Calculated properties

crystal	space group	theory	mean atomic volume [Å³/atom]
LiCd2GaTe4	I-42m	PET-OMAD-S (machine-learned potential)	31.8